Simulation summary

| Formula | Space group | Method | Remark | ΔHf [eV/atom] |
|---|---|---|---|---|
| BaZnF4 | Cmc21 | PET-MAD-S 1.6 (machine-learned potential) | - | -3.45 |
| Li8H6O6BrCl | Pm | r2SCAN+D3(BJ) | doubtful: it includes the strain energy of another functional's geometry | -1.72 |